| Crystal | Case | Theory | Remark | Result |
|---|---|---|---|---|
| amorphous In-Zn-O with In:Zn = 2:1 | In atom (bonded to 6 O at 2.07 to 2.27 Å), defect-free, quenched sample 1 | LAK on r²SCAN geometries | such values missed their lab check, which had only other elements; a learned potential made the glass | nuclear quadrupole interaction constant C_Q(¹¹⁵In) -120 MHz |
| amorphous form of InGaZnO4 | In atom (bonded to 5 O; 3.31 Å from the defect) at interstitial H (charge +1; as a hydroxyl; nearest metals Ga at 2.5 Å, In at 2.7 Å, In at 2.8 Å, Ga at 3.1 Å and In at 3.1 Å) | LAK on r²SCAN geometries | such values missed their lab check, which had only other elements; a learned potential made the glass | nuclear quadrupole interaction constant C_Q(¹¹⁵In) 111 MHz |
| amorphous In-Ga-Zn oxide (In:Ga:Zn = 3:1:1) | In atom (bonded to 5 O and 1 H; to 5 O without the defect; 1.93 Å from the defect) at an O vacancy holding one H (charge +1; as H on metal; the missing O was bonded to 1 In and 3 Zn; nearest metals Zn at 2.0 Å, Zn at 2.1 Å, Zn at 2.4 Å, In at 2.5 Å and In at 3.0 Å) | HSE06 on r²SCAN geometries | such values missed their lab check, which had only other elements; a learned potential made the glass | nuclear quadrupole interaction constant C_Q(¹¹⁵In) 273 MHz |
| amorphous In-Zn-O with In:Zn = 1:1 | In atom (bonded to 6 O at 2.13 to 2.26 Å), defect-free, quenched sample 2 | LAK on r²SCAN geometries | such values missed their lab check, which had only other elements; a learned potential made the glass | nuclear quadrupole interaction constant C_Q(¹¹⁵In) -149 MHz |
| amorphous form of In2O3 | In atom (neighbours O at 2.12, 2.14, 2.15, 2.18 and 2.18 Å; nearest metal In at 3.18 Å; 2.69 Å from the defect) at interstitial H (charge +1; as a hydroxyl; nearest metals In at 2.7 Å, In at 2.7 Å, In at 2.8 Å, In at 3.1 Å and In at 3.3 Å) | HSE06 on r²SCAN geometries | such values missed their lab check, which had only other elements; a learned potential made the glass; includes a lasting rearrangement of the glass | nuclear quadrupole interaction constant C_Q(¹¹⁵In) 203 MHz; EFG asymmetry parameter η 0.29 |